DFT-r2SCAN gives a-GeSiTe (atomic ratio Ge:Si:Te = 11:23:66) (remark: a learned potential made the glass) a zero-frequency dielectric constant of 13.688.
r²SCAN+rVV10 predicts that a-Bi–Ga–Te–O (17.9 at.% Bi, 15.6 at.% Ga, 5.4 at.% Te and 61.1 at.% O) (remark: a learned potential made the glass) has a Cahill-Watson-Pohl minimum thermal conductivity at room temperature of 0.56 W m⁻¹ K⁻¹, a glass-limit thermal conductivity from Cahill's formula for T ≫ Θ_D of 0.58 W m⁻¹ K⁻¹, a compressional wave velocity of 3.14 km/s and a shear wave speed of 1.72 km/s.